{"compound": "free-standing (010) slab of antipolar orthorhombic (Pbca) Hf0.5Zr0.5O2 with 6 cation layers", "system": "indexed with a = 10.0 Å, b = 5.2 Å, c = 5.1 Å, alternating Hf/Zr layers, no adsorbates", "method": "PBEsol on r²SCAN+rVV10 geometries", "remark": "not checked against measurements; it may have no barrier to the lower form; only metastable", "surface energy (mean of both faces) [J/m2]": 1.7, "energy relative to the bulk monoclinic (P21/c) phase [meV per cation]": 489.0, "magnitude of the difference between its faces' vacuum levels [eV]": 0.81}
{"compound": "Pca2_1 ZrO2 (010) slab in vacuum (2 cation layers)", "system": "c as the polar axis, unpassivated", "method": "PBEsol on r²SCAN+rVV10 geometries", "remark": "not checked against measurements; it may have no barrier to the lower form; only metastable", "surface energy (mean of both faces) [J/m2]": 1.6, "energy relative to the bulk monoclinic (P21/c) phase [meV per cation]": 1351.2}